Calculated properties

When PaZn3 in P63/mmc is calculated with phonons alone in r²SCAN, at 300 K, the electron mean free path λ at 300 K (r2SCAN) is 2.8 nm.